Calculated properties

crystal & system & functional & remark & result \\
\hline
breaking of the Si–O bond (Si(OH)$_2$-O in ring Si(OH)$_2$O(SiH$_2$O)$_4$, cluster model of SiO$_2$) by H$_3$PO$_4$ and H$_3$O⁺ in aqueous solution & associative alternative to the most favorable pathway found, 1 M etchant as a preformed complex, 3 added explicit waters & r2SCAN-D4/SMD//B3LYP-D4 & this method missed its lab check; the vibrations don't confirm a saddle & Gibbs energy barrier at 25 °C (largest rise from the reactants or any minimum reached first) 73.7 kJ/mol \\
aqueous Ge-O scission with H$_3$PO$_4$ as the etching species (Ge(OH)F$_2$-OSiH$_3$ cluster for SiGe oxide) & plus 3 explicit H2O, etchant conc. 1 M, proceeding associatively on a path other than the lowest found & LC-ωPBE-D3(BJ)/SMD//B3LYP-D4 & this method missed its lab check & Gibbs energy barrier at 25 °C (largest rise from the reactants or any minimum reached first) 42.4 kJ/mol \\
the aqueous cleavage of the Al-P bond of Al(OH)2(H2O)-PH2 (a cluster model of AlP) by acid hydrolysis with H3O⁺ & 3 further explicit waters, etchant at 1 mol/L, hydrolysis & ωB97M-V/SMD//B3LYP-D4 & this method missed its lab check; the metal has fewer neighbors than in many solids, so may react far more easily than its film; the metal may hold too few waters; ωB97M-V's barriers on metals are below measured ones & Gibbs energy barrier at 25 °C (largest rise from the reactants or any minimum reached first) 40.9 kJ/mol; log10 of the Eyring rate per bond in s⁻¹ (25 °C, 1 mol/L of etchant) 5.6 \\
two-HF cleavage of the Si–C bond of Si(OH)$_2$F–CH$_2$SiH$_3$ in aqueous solution, a cluster model of either SiC or SiCO & associative alternative to the most favorable pathway found, 1 M etchant as a preformed complex, 3 added explicit waters & PBE0-D3(BJ)/SMD//B3LYP-D4 & this method missed its lab check & Gibbs energy barrier at 25 °C (largest rise from the reactants or any minimum reached first) 152.0 kJ/mol \\
Si–O bond scission in Si(OH)F$_2$-OSiH$_3$, a molecular model of SiO$_2$, via acidic hydrolysis with H$_3$O⁺ in water & without additional explicit water molecules, etchant 1 mol L⁻¹, associative route & LC-ωPBE-D3(BJ)/SMD//B3LYP-D4 & this method missed its lab check; with so few waters the barrier may be far off & Gibbs energy barrier at 25 °C (largest rise from the reactants or any minimum reached first) 98.0 kJ/mol; log10 of the Eyring rate per bond in s⁻¹ (25 °C, 1 mol/L of etchant) -4.4 \\
the aqueous cleavage of the Si-C bond of SiF3-CH2OH (a cluster model of a low-k film, as made or after a plasma) by F⁻ & 3 further explicit waters, etchant at 1 mol/L, associative path & ωB97M-V/SMD//B3LYP-D4 & this method missed its lab check & Gibbs energy barrier at 25 °C (largest rise from the reactants or any minimum reached first) 125.0 kJ/mol; log10 of the Eyring rate per bond in s⁻¹ (25 °C, 1 mol/L of etchant) -9.1; log10 of the second-order Eyring rate constant per bond in L mol⁻¹ s⁻¹ (25 °C, dilute limit) -3.8 \\
aqueous InCl$_2$(H$_2$O)-OIn(OH)$_2$(H$_2$O) + HCl reaction (In–O cleavage, In$_2$O$_3$ cluster model) & microsolvated by 3 additional waters, etchant at 1 mol L⁻¹ with its components already associated, alternative to the lowest-energy path found, new group first adds to the metal & LC-ωPBE-D3(BJ)/SMD//B3LYP-D4 & this method missed its lab check; the metal has fewer neighbors than in many solids, so may react far more easily than its film; the metal may hold too few waters; ωB97M-V's barriers on metals are below measured ones; forms with a further bridge, which can be much lower, were left out & Gibbs energy barrier at 25 °C (largest rise from the reactants or any minimum reached first) 44.4 kJ/mol \\
the aqueous cleavage of the Si-O bond of Si(OH)2F-OSiH3 (a cluster model of SiO2) by HF2⁻ & 4 further explicit waters, etchant at 1 mol/L, an alternative to the lowest path found, associative path & PBE0-D3(BJ)/SMD//B3LYP-D4 & this method missed its lab check & Gibbs energy barrier at 25 °C (largest rise from the reactants or any minimum reached first) 40.1 kJ/mol \\
aqueous cleavage of the Si-O bond of Si(OH)2-O in the ring Si(OH)2O(SiH2O)3 (a cluster model of SiO2) by HF2⁻ with NH4⁺ & associative route in 1 M pre-associated etchant with 3 extra explicit solvent waters & PBE0-D3(BJ)/SMD//B3LYP-D4 & this method missed its lab check & Gibbs energy barrier at 25 °C (largest rise from the reactants or any minimum reached first) 48.8 kJ/mol; log10 of the Eyring rate per bond in s⁻¹ (25 °C, 1 mol/L of preassociated etchant) 4.2 \\
the aqueous oxidation of the Si-As bond of SiH2(OH)-AsH2 (a cluster model of arsenic-doped silicon) by H2O2 with HF & 3 further explicit waters, etchant at 1 mol/L, its parts already together, an alternative to the lowest path found, multistep oxidation & r2SCAN-D4/SMD//B3LYP-D4 & this method missed its lab check & Gibbs energy barrier at 25 °C (largest rise from the reactants or any minimum reached first) 43.5 kJ/mol \\
the aqueous cleavage of the Si-Si bond of SiF2-Si on an edge of a ten-atom cage cut from silicon and capped with H, as on a (100) face (a cluster model of silicon) by acid hydrolysis with H3O⁺ & 3 further explicit waters, etchant at 1 mol/L, a second alternative to the lowest path found, direct path with no adduct & ωB97M-V/C-PCM//B3LYP-D4 & this method missed its lab check; probably too high, as the hydronium must stay beside the bond & Gibbs energy barrier at 25 °C (largest rise from the reactants or any minimum reached first) 166.3 kJ/mol \\
H$_2$O$_2$-mediated oxidation of the silicon model compound Si(SiH$_3$)$_3$–H at the Si–H bond in aqueous solution & concerted oxidation with 3 additional explicit waters, etchant concentration 1 mol L⁻¹ & DLPNO-CCSD(T)/CBS//B3LYP-D4 plus ωB97M-V/SMD solvation & this method missed its lab check & Gibbs energy barrier at 25 °C (largest rise from the reactants or any minimum reached first) 151.6 kJ/mol; log10 of the Eyring rate per bond in s⁻¹ (25 °C, 1 mol/L of etchant) -13.8 \\